Simulation summary

HSE06 gives a Ga vacancy near the interface of Si3N4 on polar Al0.25Ga0.75N (distance into Al0.25Ga0.75N from interface 1 of 0.7 Å, interface 1 being the metal-polar (0001) face of Al0.25Ga0.75N against Si3N4, neighbours 4 N) (remark: one site in one model) a total spin magnetisation in charge state +3 of 0.00 Bohr magnetons and a shortest N···N separation across the vacancy, charge state +3 of 1.28 Å.
r2SCAN on HSE06 geometries predicts that P on Si's site next to Y on Hf's site in HfSiO4 [I41/amd] (charge +1, spin 1/2, about Cs symmetry, nucleus: Si with 4 O at 1.59 to 1.69 Å, 1.69 Å from the atom with the most spin) has a N↑ − N↓ in the atom's Voronoi cell of -0.013 electrons.
ωB97M-V//r2SCAN+rVV10 gives the etch step (*As)(*Br)InBr2 → the surface without it + InBr3(g) (InBr3 leaving; once the site has reacted with 3 Br2) on bare InAs(110) (1.57 nm² cell) (remark: not checked against measurements) an energy of reaction with the products at infinite separation of 1.42 eV.
r2SCAN gives cleavage along the (111) plane of tetragonal titanium dioxide [P42/mnm] (rutile-type, corrugated cut interlocking by 0.24 Å, O-terminated on both sides) (remark: not checked against measurements; may depend on the slab's thickness; this cut was chosen for its relaxed work, and a flat one may break fewer bonds) a sum of the unrelaxed surface energies of the two cleavage faces (γ1 + γ2) of 6.25 J/m2 and a rigid separation energy per cut bond of 1.86 eV.
PBEsol + a Boltzmann size-effect model predicts that orthorhombic Ir1 Ta1 [Pmma] ((010) surface orientation, [001] transport direction, no grain boundaries, purely diffuse surface scattering) (remark: not checked against measurements; its bulk resistivity comes from a calculation that missed its lab check; the lattice has imaginary phonons at 295 K in one or more functionals) has an electrical resistivity as a 5 nm thin film at 295 K of 32.4 μΩ cm, an electrical resistivity as a 10 nm thin film at 295 K of 29.2 μΩ cm and an electrical resistivity as a 20 nm thin film at 295 K of 27.6 μΩ cm.
r2SCAN+rVV10 gives ZrCp(NMe2)3 adsorbed on W(110), with half a layer of O in threefold hollows (2×1) (molecularly adsorbed at 0.88 per nm²) (remark: at best metastable, as a reacted form is lower in r2SCAN+rVV10) a shortest bond from adsorbate N to surface W of 2.38 Å, a shortest bond from adsorbate Zr to surface O of 2.19 Å, a largest change in d(Zr–N) from the free to the adsorbed molecule of 0.315 Å, a largest change in d(Zr–C) from the free to the adsorbed molecule of 0.099 Å and a largest change in d(C–N) from the free to the adsorbed molecule of 0.032 Å.
HSE06 + one-dimensional multiphonon theory predicts that Sc on Ce's site in ceria (CeO2) [Fm-3m] (net spin 3 μB at charge +2 and 2 μB at charge +1) (remark: the same atoms are lower as another defect; from an extrapolated curve; other routes probably dominate; such values missed their lab check badly, and real capture can be far faster) has an electron-capture cross section of the +2 charge state at 300 K, direct multiphonon process of 6.9e-21 cm², an electron-capture cross section of the +2 charge state at 150 K, direct multiphonon process of 4.1e-22 cm², an electron-capture cross section of the +2 charge state at 450 K, direct multiphonon process of 7.3e-20 cm², a Cn (300 K, direct multiphonon capture, defect charge q = +2 before capture) of 3.9e-14 cm³/s and an apparent activation energy for thermally activated electron capture, from σn(T) near 300 K, capture at charge +2 of 0.14 eV.
r2SCAN predicts that Pca21-phase HfO2 with strontium on 3.12% of its cation sites, 1.56% of its O sites vacant to compensate and a further 3.12% vacant without compensation (stress-free, one SQS (Hf31SrO61), homogeneous switching, polar layers become spacers and spacers become polar) (remark: the same calculation in r2SCAN+rVV10 missed its lab check; real films switch at far lower fields) has an ideal coercive field from the steepest point of the switching energy profile, forward of 15.5 MV/cm and an Ec (intrinsic, max. path slope, backward) of 10.5 MV/cm.
HSE06 gives a substitutional ruthenium impurity at the gallium site in wurtzite gallium nitride (charge +2, spin 1/2, about Cs symmetry, nucleus: Ga with 4 N at 1.92 to 2.07 Å, 3.19 Å from the atom with the most spin) (remark: the isotropic part lacks core polarization) an isotropic hf interaction constant a of ⁶⁹Ga of 35.4 MHz and a dipolar hyperfine coupling T(⁶⁹Ga) (A∥ = A_iso + 2T) of 7.53 MHz.
RPBE//rev-vdW-DF2 predicts that the reaction Si2Cl6* → 2 SiCl3* on Si-terminated NbSi2(10-12) precovered with 7.8 Cl per nm² (1.53 nm² cell) (remark: the surface itself rearranges; counts from the reactant's rearranged layer; the top may be too high, as its layer is in a higher form than the reactant's; the clean surface's value is doubtful; only an estimate, as no saddle converged) has a ΔEa,app (covered − clean), with gas-phase reference states of 4.98 eV.
HSE06 gives a Si-centred dangling bond with O₂Si back-bonds near the interface of SiO2 grown on Si(111) (1.4 Å into the amorphous SiO2 from interface 1, total charge +1, reaction: Si-H + H in a bond of the channel → bare Si + H2) (remark: one path at one site in one model; this method missed its lab check) a transition state (TS) energy with the noninteracting neutral dangling bond, H2 gas molecule and Si valence-band-edge hole as the reference of 0.36 eV and an E_final − [E(isolated DB⁰) + E(H2, gas) + E(h⁺ at Si VBM)] of -0.72 eV.
HSE06 gives V_As near the interface of Al2O3 with cation-terminated In0.5Ga0.5As(001) (at 4.9 Å into In0.5Ga0.5As off interface 1, the cation-terminated In0.5Ga0.5As (001) upper face bordering Al2O3, with bonds to 2 Ga and 2 In) (remark: one site in one model; the defect moves or rebonds away from this site; includes a wider rearrangement of the stack; this method missed its lab check) a Hubbard U of the defect level, U_eff, with q = -2 as the middle charge state of -0.06 eV.